Simulation summary

PET-OMat-S (machine-learned potential) run on SrCa2Pd2 (P4/mbm, no. 127), Ni on the Pd site (NiPd), 1 in every 12 substituted finished: substitution energy = 1.41 eV
r2SCAN+SOC run on TiTaMoRh (110) (F-43m, no. 216), slab thickness = 4.4 Å finished: work function = 4.36 eV
r2SCAN+rVV10 run on Cr8Rh (I4/mmm, no. 139) finished: theoretical band gap = 0.00 eV
HSE run on Mo4WAl (C2/m) finished: theoretical band gap = 0.00 eV
HSE run on Cs2CoS2F (P-3m1, no. 164) finished: lattice constant a = 3.669 Å, lattice constant c = 11.37 Å, density = 5.109 g/cm³, mean distance to the nearest neighbour = 2.639 Å, mean distance from S to its 3 nearest neighbours = 2.378 Å
GGA-PBEsol run on ScCu4ZnAl2 (P4/mmm), neutral Cu-on-Sc antisite, 32-atom cell finished: density of states within about 0.4 eV of the Fermi level = 0.357 states/eV per atom
HSE run on Ca2ZrO4 (Pbam, no. 55) finished: theoretical smallest direct gap = 5.514 eV
HSE run on Zr2Ta2WC5 (C2/m) finished: theoretical band gap = 0.00 eV
PET-MAD-S 1.6 (machine-learned potential) run on TlInF3 (010) (C2/m, no. 12), slab thickness = 8.7 Å finished: surface energy = 0.32 J/m²
r²SCAN run on CaTl2Br4 (100) (C2/m, no. 12), slab thickness = 12.2 Å finished: surface energy = 0.10 J/m²
r²SCAN run on YGaSc4Al4N10 (C2, no. 5) finished: theoretical band gap = 1.43 eV
MACE-MPA-0+D3(BJ) (machine-learned potential) run on HfZrS2Te2 (P2/m, no. 10) finished: energy of formation = -1.20 eV per atom
r2SCAN+rVV10 run on Sc4ZnC2Bi (P-6m2, no. 187) (remark: doubtful: it includes the strain energy of another functional's geometry) finished: energy of formation = -0.65 eV per atom
v2-sregTM run on Mo3GeSi5 (010) (Imm2, no. 44), slab thickness = 9.6 Å finished: work function = 4.77 eV
HSE run on CaHgO2 (P63/mmc), (11-20) surface, 7.1 Å film finished: theoretical smallest direct gap = 3.805 eV
HSE run on Ag2GeS3 (Cmc2_1, no. 36) finished: median energy of the optical transitions = 6.524 eV
MACE-MPA-0+D3(BJ) (machine-learned potential) run on CsRb3Ca2H8 (Amm2, no. 38) finished: transverse speed of sound in a polycrystal = 2.253 km/s, elastic Debye temperature = 270.7 K
r2SCAN+SOC run on InAl4As2Sb3 (Cm, no. 8) finished: mean electron mass = 0.27 electron masses
MACE-MPA-0 (machine-learned potential) run on Cu2P (111) (Fm-3m, no. 225), slab thickness = 15.6 Å finished: surface energy = 0.58 J/m²
GW (G₀W₀@r2SCAN) run on YLF (lithium yttrium fluoride), (001)-oriented surface, slab thickness = 5.3 Å (remark: doubtful) finished: theoretical smallest direct gap = 11.46 eV [measured: bulk LiYF4 (scheelite, I41/a): band gap 10.0 eV]
vdW-DF2 run on CaLaPd5P2 (P4/mmm), Sr substituting for Ca, 1 in 4 finished: density of states within about 0.4 eV of the Fermi level = 0.272 states/eV per atom
HSE run on CaMg2V2O8 (R3m, no. 160) (remark: doubtful: the cell and its end members may not have kept one structure) finished: energy of mixing from Ca3V2O8 and Mg3V2O8 in the R-3m structure = 62.16 meV/atom
r²SCAN run on enargite-type copper(I) tetrathiophosphate, I on the S site (IS) (site 2 of 3), I doping level: 3.12% finished: lattice constant a = 7.240 Å, lattice constant b = 6.309 Å, lattice constant c = 6.114 Å, mean distance from the doped site to its 4 nearest neighbours = 2.613 Å, change in volume per atom = 1.816 %
GGA-PBEsol run on Sr2WAgO6 (C2/m, no. 12), neutral interstitial H (H_{i}), periodic cell with 30 atoms finished: density of states within about 0.4 eV of the Fermi level = 0.205 states/eV per atom
r2SCAN-L run on pyrite-type platinum dinitride, Nb on the Pt site (NbPt), 1 in every 8 substituted finished: net spin moment of the cell = 1 μB, largest spin moment on one atom = 0.710 μB
sX-LDA run on Hf3Zr2S4Se6 (Cm), sheet, 2 layers (remark: doubtful) finished: ionization potential = 6.42 eV
BLYP run on Y6PAs5 (C2/m, no. 12), Sr on the Y site (SrY) (site 1 of 2), 1 in every 18 substituted finished: density of states within about 0.4 eV of the Fermi level = 0.169 states/eV per atom
OFR2 run on PtZn3 (100) (Pmmn, no. 59), slab thickness = 8.7 Å finished: density of states within about 0.2 eV of the Fermi level = 0.330 states/eV per atom
TPSS run on Sc3Al2N5 (R-3m, no. 166), O on the N site (ON) (site 3 of 3), 1 in every 20 substituted (remark: doubtful: it includes the strain energy of another functional's geometry) finished: substitution energy = -2.76 eV
HISS run on Hf2TiMoN2 (010) (Amm2, no. 38), slab thickness = 3.7 Å (remark: doubtful: it includes the strain energy of another functional's geometry) finished: surface energy = 2.86 J/m²
EV93 run on RbCl2F (P4/mmm), (110) surface, 8.4 Å film finished: ionization potential = 5.91 eV
HSE run on Ge5Si2C (Pm, no. 6), Al on the Ge site (AlGe) (site 4 of 5), Al doping level: 10% finished: density of states within about 0.4 eV of the Fermi level = 0.140 states/eV per atom